Simulation summary

Task: estimate the HISS result for oxygen vacancy near the a-La2O3/a-HfO2 interface (at a depth of 4.1 Å in amorphous HfO2 from interface 2, 3-fold coordinated by Hf) (remark: one site in one model; the same calculation in HSE06 missed its lab check).
Answer: (+1/0) charge transition level above the a-La2O3 VBM 3.66 eV

Task: estimate the r2SCAN result for interstitial H atom in the vicinity of the a-La2O3/a-SiO2 interface (z = 3.0 Å into a-La2O3 (z = 0 at interface 2), bonding neighbors: q = +1, 1 La + 1 O, and q = -1, 3 La) (remark: one site in one model; its depth differs with its charge; the same calculation in HSE06 missed its lab check).
Answer: (+1/-1) charge transition level above the a-La2O3 VBM 2.42 eV